First-principles data

rev-vdW-DF2 gives Sc2InAl2N5 (R3m) (R3m ordering, 12% unlike pairs) (remark: doubtful: it includes the strain energy of another functional's geometry) an energy measured from that of the R-3m ordering with an unlike-pair fraction of 0% of -9.214 meV/atom.